## Y2Ni2O7 (space group Fd-3m)
GW (G0W0@r2SCAN) results
computed E_gap: 1.35 eV

## Ba2VN3 (space group Cmce), Mo on V's site, in the growth that favours it most
r2SCAN with HSE06 band edges results
remark: further charges may be stable
defect formation energy of the 0 charge state for EF at the valence band edge: 0.40 eV

## Ca2CrNi3P4 (space group P-4m2)
r2SCAN + spin-orbit coupling results
magnetic anisotropy energy density: 0.42 MJ/m³
anisotropy energy E_ani: 0.39 meV per magnetic atom
μ₀H_K: 5.0 T
hardness parameter κ: 3.45
theoretical limit of the magnetic energy product (BH)_max: 9 kJ/m³

## Rh6IrGa (space group P4/mmm), 193Ir Mössbauer spectrum
r2SCAN results
quadrupole splitting ΔEQ of Ir: -0.05 mm/s

## Sr3In2P4 (space group Pnnm)
HSE06 + spin-orbit coupling results
σaa/τ at zero doping and T = 600 K: 6.2e-06 ×10¹⁸ per Ω m s
b-axis electrical conductivity per relaxation time σ/τ of the undoped material at 600 K: 4.7e-06 ×10¹⁸ per Ω m s
σc/τ (undoped, 600 K): 1.3e-05 ×10¹⁸ per Ω m s

## ScMnGa4 (space group Pmma)
r2SCAN results
computed E_gap: 0.00 eV

## Ba2Pd6AuSb (space group C2/m), 197Au Mössbauer spectrum
r2SCAN results
quadrupole splitting ΔEQ of Au: -4.46 mm/s
gold electric field gradient (Vzz): -41.6 ×10²¹ V/m²
gold electric field gradient (EFG) asymmetry parameter: 0.24

## tetragonal AgYTe2(001)/SiO2(001) (P41212) interface
r2SCAN+rVV10 results
W_sep: 0.57 J/m2
interface dipole: -0.30 eV

## Na2HgGaF8 (space group Cmmm)
r2SCAN results
Hg quadrupolar coupling magnitude: 51.2 MHz
highest ν_NQR(Hg): 26.4 MHz

## BiZrIrO6 (space group P-31c)
r2SCAN results
iridium electric field gradient (Vzz): 9.71 ×10²¹ V/m²
iridium electric field gradient (EFG) asymmetry parameter: 0.00
Ir quadrupolar coupling magnitude: 192 MHz
highest ν_NQR(Ir): 95.8 MHz

## PtF4 (space group Fdd2), S on F's site, site 16b at 0.12 0.09 0.26, in the growth that favours it most
r2SCAN with HSE06 band edges results
defect formation energy of the -1 charge state for EF at the valence band edge: 5.77 eV

## Ti3IrS8 (space group R-3m)
r2SCAN+rVV10 results
iridium electric field gradient (Vzz): -19.6 ×10²¹ V/m²
iridium electric field gradient (EFG) asymmetry parameter: 0.01